At the TASK on r2SCAN geometries level, SiGe (F-43m) with Ga on 0.926% of the Ge sites (2.2×10²⁰ cm⁻³) (ordered alloy, periodic array of neutral dopants, at the undoped r2SCAN lattice, no spin-orbit coupling) (remark: the same calculation in HSE06 missed its lab check) shows an optical effective mass (undoped host with as many holes in rigid bands) of 0.264 m_e and a unscreened plasma energy (undoped host with as many holes in rigid bands) of 1.07 eV. At the TASK on r2SCAN+rVV10 geometries level, 2H-MoS$_2$ (space group P63/mmc) with As replacing 2.08% of the S atoms (7.7×10²⁰ cm⁻³) (ordered uncharged dopants in a bulk layered crystal, r2SCAN+rVV10-optimized lattice of the undoped material, spin-orbit effects ignored) (remark: the same calculation in HSE06 missed its lab check) shows an optical effective mass (undoped host with as many holes in rigid bands) of 0.821 m_e and a unscreened plasma energy (undoped host with as many holes in rigid bands) of 1.14 eV. At the LAK on r2SCAN geometries level, heavily arsenic-doped 3C-SiC (F-43m, doping concentration 3.0×10²¹ cm⁻³, 6.25% C-site substitution) (regularly spaced neutral dopants, constrained to the pristine r2SCAN cell, no SO coupling) (remark: the same calculation in HSE06 missed its lab check) shows an optical effective mass (undoped host with as many electrons in rigid bands) of 0.419 m_e and a unscreened plasma energy (undoped host with as many electrons in rigid bands) of 3.15 eV. At the LAK on r2SCAN+rVV10 geometries level, 2H-phase WS$_2$ (P63/mmc) with 6.25% substitution of P for S (dopant density 2.3×10²¹ cm⁻³) (ordered uncharged dopants in a bulk layered crystal, r2SCAN+rVV10-optimized lattice of the undoped material, spin-orbit effects ignored) (remark: the same calculation in HSE06 missed its lab check) shows an optical effective mass (undoped host with as many holes in rigid bands) of 0.848 m_e and a unscreened plasma energy (undoped host with as many holes in rigid bands) of 1.93 eV.